{"compound": "O12 Sc6 W1", "space_group": "No. 148", "method": "HSE06", "computed smallest direct gap [eV]": 4.84, "computed fundamental gap including spin–orbit effects [eV]": 4.61}
{"compound": "F1 O2 W1", "space_group": "No. 140", "method": "PBE0", "computed smallest direct gap [eV]": 2.03, "calculated density [g/cc]": 6.68, "signed distance to the hull of all other phases (positive above) [meV/atom]": 102}